{"compound": "interstitial O in non-crystalline Ga-Zn oxide of metal ratio Ga:Zn = 2:1", "system": "mean over sites, E_F = E_CBM, vs. ½O2", "method": "DD-PBE0", "remark": "a learned potential made the glass; not checked against measurements, and a related check on crystals missed", "defect formation energy E^f[X^q] for q = 0 [eV]": 1.08, "defect formation energy E^f[X^q] for q = -2 [eV]": -3.27}
{"compound": "an O vacancy holding one H in amorphous In-Sn-Zn oxide (In:Sn:Zn = 1:1:1)", "system": "mean over sites, Fermi level at the conduction band minimum, against ½O2 and ½H2", "method": "DFT (r2SCAN)", "remark": "a learned potential made the glass; not checked against measurements", "defect formation energy E^f[X^q] for q = +1 [eV]": 2.93}
{"compound": "interstitial H atom close to the interface of amorphous Al2O3 with single-layer MoS2", "system": "5.7 Å into the amorphous Al2O3 from interface 2, bonded to 1 O at charge +1, bonded to 2 Al at charge -1, Fermi level at the VBM of monolayer MoS2, against H2 molecules", "method": "HISS", "remark": "one site in one model; not checked against measurements", "E^f (q = 0) [eV]": 2.41, "E^f (q = -1) [eV]": 2.86}
{"compound": "CH3C(CH3)NC(CH3)NCH(CH2)CH2 adspecies on the Al termination of NiAl(100)", "method": "rev-vdW-DF2", "remark": "this method missed its lab check", "formation energy relative to CH4(g), NH3(g) and H2(g) [eV]": 4.25}
{"compound": "SiH2 adsorbed on Ru/Si-terminated CsCl-type RuSi(110) precovered with 8.2 Si per nm²", "system": "0.97 nm² cell", "method": "rev-vdW-DF2", "remark": "this method missed its lab check on clean surfaces", "E_form using SiH4 gas and H2 gas as references [eV]": -1.09, "ΔE_ads relative to the clean surface (positive = weaker adsorption) [eV]": -0.28}
{"compound": "CHCCHCHCC on the (100) surface of rhodium", "method": "r²SCAN+rVV10//rev-vdW-DF2", "remark": "the same calculation in rev-vdW-DF2 missed its lab check", "E_form using CH4 gas and H2 gas as references [eV]": 5.84}
{"compound": "S_O near the a-HfO2/monolayer WS2 interface", "system": "6.0 Å into the amorphous HfO2 from interface 1, at a site bonded to 3 Hf, Fermi level at the VBM of monolayer WS2, against orthorhombic S8 and O2 molecules", "method": "HISS", "remark": "one site in one model; not checked against measurements", "E^f (q = +2) [eV]": 2.27, "E^f (q = +1) [eV]": 3.60, "E^f (q = 0) [eV]": 3.67}
{"compound": "F interstitial in 3:1:1 (In:Ga:Zn) amorphous In-Ga-Zn oxide", "system": "mean over 5 sites with 3 In around the defect's anion, Fermi level at the conduction band minimum, against ½F2", "method": "hybrid DFT (HSE06)", "remark": "a learned potential made the glass; not checked against measurements", "defect formation energy E^f[X^q] for q = -1 [eV]": -2.91}
{"compound": "CHOH adsorbed on Ru(0001) already carrying 2.9 CH2CHCH2 adsorbates per square nanometre", "system": "periodic surface cell of 1.02 square nanometres", "method": "RPBE//rev-vdW-DF2", "remark": "the same calculation in rev-vdW-DF2 missed its lab check on clean surfaces; an adsorbed state may be short-lived", "formation energy relative to CH4(g), H2O(g) and H2(g) [eV]": 2.50, "ΔE_ads relative to the clean surface (positive = weaker adsorption) [eV]": 0.52}
{"compound": "H interstitial in 1:1:1 (In:Ga:Sn) amorphous In-Ga-Sn oxide", "system": "mean over sites, E_F = E_CBM, vs. ½H2", "method": "DD-PBE0", "remark": "a learned potential made the glass; not checked against measurements", "defect formation energy E^f[X^q] for q = +1 [eV]": -0.69, "ΔE_f for q = -1, considering only hydridic H for q = -1 [eV]": 1.01}
{"compound": "near-interface H interstitial at coherently strained Al0.25Ga0.75As on GaAs(001)", "system": "2.8 Å into the Al0.25Ga0.75As from interface 1, bonded to 1 As + 1 Ga at charge +1, bonded to 1 Al at charge -1, Fermi level at the VBM of GaAs, against H2 molecules", "method": "DFT (r2SCAN)", "remark": "one site in one model; not checked against measurements", "E^f (q = 0) [eV]": 1.92, "E^f (q = -1) [eV]": 1.90}
{"compound": "H_i near the Al2SiO5/GaN(0001) interface", "system": "2.4 Å into the GaN from interface 2, the N face, (000-1), of GaN against Al2SiO5, bonded to 1 Ga + 1 N at charge +1, bonded to 2 Ga at charge -1, Fermi level at the VBM of GaN, against H2 molecules", "method": "hybrid DFT (HSE06)", "remark": "one site in one model; not checked against measurements", "E^f (q = +1) [eV]": -1.68, "E^f (q = 0) [eV]": 2.94, "E^f (q = -1) [eV]": 4.82}
{"compound": "H at an O vacancy site in amorphous Sn Zn oxide with Sn and Zn in the atomic ratio 1:1", "system": "averaged over sites, Fermi level at E_C, chemical potentials from ½O2 and ½H2", "method": "DD-PBE0", "remark": "a learned potential made the glass; not checked against measurements; some of its traps are shallow in r2SCAN, and may ionise in a larger cell", "defect formation energy E^f[X^q] for q = -1 [eV]": 3.72}
{"compound": "H_i near the interfaces of the ZrO2/SiO2/Si(001) stack", "system": "0.7 Å into the amorphous SiO2 from interface 1, the upper (001) face of Si against SiO2, bonded to 2 Si at charge +1, bonded to 1 Zr at charge -1, Fermi level at the VBM of Si, against H2 molecules", "method": "hybrid DFT (HSE06)", "remark": "one site in one model; its depth differs with its charge; not checked against measurements", "E^f (q = +1) [eV]": 0.51, "E^f (q = -1) [eV]": 0.77}
{"compound": "In replacing Hf near the interface of an amorphous HfO2 layer on amorphous In2O3", "system": "d = 0.4 Å from interface 1 (a-HfO2 side), 6-coordinated by O, E_F = E_V of a-In2O3, reservoirs tetragonal In and hcp Hf", "method": "HISS", "remark": "one site in one model; not converged with the cell's size; a hybrid's energy for a metal is a doubtful reference; not checked against measurements", "E^f (q = -1) [eV]": 9.12}
{"compound": "CH3CCHCCH2 adsorbed on Al/Cu-terminated η2-CuAl(001) (axes b < c < a)", "method": "RPBE//rev-vdW-DF2", "remark": "the same calculation in rev-vdW-DF2 missed its lab check", "E_form using CH4 gas and H2 gas as references [eV]": 6.27}